## the gas-phase dissociation WCl3Br → WCl3 + Br
PBE0-D3(BJ)//ωB97X-D3(BJ) results
remark: not checked against measurements
bond dissociation energy at 0 K: 3.25 eV

## vapor-phase LaO(OH) splitting into neutral LaO and OH fragments
PBE0-D3(BJ)//ωB97X-D3(BJ) results
remark: not checked against measurements
bond dissociation energy at 0 K: 4.61 eV

## reaction OsCl4(g) → OsCl3(g) + Cl(g)
B2GP-PLYP-D3(BJ)//ωB97X-D3(BJ) results
remark: not checked against measurements; a ground state's spin is unsure
bond dissociation energy at 0 K: 2.79 eV

## the gas-phase dissociation Ru(CO)2(CNMe) → Ru(CO)(CNMe) + CO, CNMe: methyl isocyanide
ωB97M-V//ωB97X-D3(BJ) results
remark: not checked against measurements; a ground state's spin is unsure
bond dissociation energy at 0 K: 1.78 eV

## gas-phase dissociation MoO(OMe) → Mo(OMe) + O
B2GP-PLYP-D3(BJ)//ωB97X-D3(BJ) results
remark: not checked against measurements
bond dissociation energy at 0 K: 6.96 eV

## gas-phase dissociation ZnMe(NC4H8) → ZnMe + NC4H8, ligand: pyrrolidino
PBE0-D3(BJ)//ωB97X-D3(BJ) results
remark: not checked against measurements
bond dissociation energy at 0 K: 2.75 eV

## gas-phase dissociation MeCN → CN + CH3, parent molecule: acetonitrile
r2SCAN-D4//ωB97X-D3(BJ) results
remark: not checked against measurements
bond dissociation energy at 0 K: 5.08 eV

## the gas-phase dissociation HfCl3(NiPr2) → HfCl3 + NiPr2
PBE0-D3(BJ)//ωB97X-D3(BJ) results
remark: not checked against measurements
bond dissociation energy at 0 K: 4.21 eV

## reaction FeBr(CO)4(g) → Fe(CO)4(g) + Br(g)
ωB97M-V//ωB97X-D3(BJ) results
remark: not checked against measurements; a ground state's spin is unsure
bond dissociation energy at 0 K: 2.69 eV

## the gas-phase dissociation tmeda → CH3NCH2CH2N(CH3)2 + CH3, parent molecule: tetramethylethylenediamine
ωB97M-V//ωB97X-D3(BJ) results
remark: not checked against measurements
bond dissociation energy at 0 K: 3.26 eV

## vapor-phase Al(SH)2 splitting into neutral Al(SH) and SH fragments
r2SCAN-D4//ωB97X-D3(BJ) results
remark: not checked against measurements
bond dissociation energy at 0 K: 2.57 eV

## gas-phase dissociation GeCl4(PMe3) → GeCl4 + PMe3
r2SCAN-D4//ωB97X-D3(BJ) results
remark: not checked against measurements
bond dissociation energy at 0 K: 0.49 eV

## gas-phase dissociation GaMe(SiMe3) → Ga(SiMe3) + CH3
r2SCAN-D4//ωB97X-D3(BJ) results
remark: not checked against measurements
bond dissociation energy at 0 K: 1.87 eV

## gas-phase dissociation SiMe2(NH2)2 → SiMe(NH2)2 + CH3
r2SCAN-D4//ωB97X-D3(BJ) results
remark: not checked against measurements
bond dissociation energy at 0 K: 3.63 eV

## vapor-phase Ti(SiH3)4 splitting into neutral Ti(SiH3)3 and SiH3 fragments
B2GP-PLYP-D3(BJ)//ωB97X-D3(BJ) results
remark: not checked against measurements
bond dissociation energy at 0 K: 1.95 eV

## reaction POCl(g) → PO(g) + Cl(g)
B2GP-PLYP-D3(BJ)//ωB97X-D3(BJ) results
remark: not checked against measurements
bond dissociation energy at 0 K: 3.66 eV